Simulation summary

| Formula | Functional | Formation energy per atom [eV atom⁻¹] | measured |
|---|---|---|---|
| B3 aluminium phosphide | r2SCAN | -0.75 | formation enthalpy = -164.5 kJ/mol (298 K, relative to white phosphorus) |